Calculated properties

| Crystal | Symmetry | System | Functional | Substitution energy E_sub [eV] |
|---|---|---|---|---|
| AlIn₂BSb₄ | No. 25 | substitutional Si impurity at the B site, 1 out of 4 | HSE06 | -0.96 |